Computed values

When Hg2SbPO4I2 [Pm] is calculated with HSE06+D3, the theoretical energy band gap is 2.5 eV.
We ran PET-OMat-S (machine-learned potential) on Ga2ScLa [P4/mmm, no. 123] (remark: without LO-TO splitting) and found that its maximum zone-center phonon frequency (no LO-TO splitting) is 192 cm^-1.
When Cu2GeO2 [C2/c, no. 15] is calculated with r2SCAN (remark: without LO-TO splitting), the maximum zone-center phonon frequency (no LO-TO splitting) is 594 cm^-1.
We ran r2SCAN on TeO3 [Pnna, no. 52] (remark: doubtful: two programs disagree under PBEsol) and found that its ΔHf is -1.0 eV atom⁻¹. In the lab, TeO3 (R-3c) shows a formation enthalpy of -348 kJ/mol, or -0.902 eV/atom (298 K).
When Ti4B2PSe [P-6m2, no. 187] is calculated with MACE-MPA-0 (machine-learned potential), the modulus of rigidity (Hill average) is 88.29 GPa, the polycrystalline Young's modulus (Hill) is 219.1 GPa, the stiffness matrix element C11 is 226.4 GPa, the stiffness matrix element C12 is 66.25 GPa, the stiffness matrix element C13 is 110.4 GPa and the stiffness matrix element C33 is 255.9 GPa.
When InAlK2O4 [P2/m, no. 10] is calculated with r2SCAN, the εs is 12.
When Cr6S [P-31m, no. 162] is calculated with HSE06, the lowest ω_opt(Γ) (< 0 if imaginary) is -160.9 cm^-1.
We ran LDA on TaNaLi2S4 [P-42m, no. 111] (+4.5% biaxial strain in (001), no Poisson relaxation) and found that its elastic strain energy is 10.40 meV atom⁻¹ and its mean in-plane stress (negative in compression) is 1.143 GPa.
We ran PBEsol on AgCu2Nb [P4/mmm, no. 123] (remark: doubtful) and found that its ρ(300 K) is 22 μΩ cm.
When Pt2YLa [Amm2, no. 38] (biaxially strained by +1.6% in the (001) plane) is calculated with HISS, the V/N is 24 Å3/atom.
We ran r2SCAN on ordered Ge0.5Si5.5C [R3m, no. 160] (-1.6% [0001] uniaxial strain) and found that its DOS within ~0.4 eV of EF is 0.070 states/eV per atom, its elastic strain energy is 3.411 meV atom⁻¹ and its uniaxial tensile stress (negative in compression) is -3.938 GPa.
We ran PET-OMat-S (machine-learned potential) on Ge4S2SeTe [C2/m, no. 12] and found that its lowest ω_opt(Γ) (< 0 if imaginary) is -119.0 cm^-1.
We ran r2SCAN+SOC on AlZn3 [P6_3/mmc, no. 194] and found that its DOS within ~0.2 eV of EF is 0.281 states/eV per atom.
When ordered Zn0.5Hg0.5O [C2/c, no. 15] (biaxially strained by -1.5% in the (001) plane) is calculated with HSE06, the theoretical energy band gap is 2.3 eV.
When SnAlCuSe4 [I-4, no. 82] (biaxially strained by +2% in the (001) plane) is calculated with HSE06, the lowest ω_opt(Γ) (< 0 if imaginary) is 63.48 cm^-1.
When Al4NP2As [Cm, no. 8] is calculated with GFN1-xTB (tight binding), the lowest ω_opt(Γ) (< 0 if imaginary) is 67.63 cm^-1.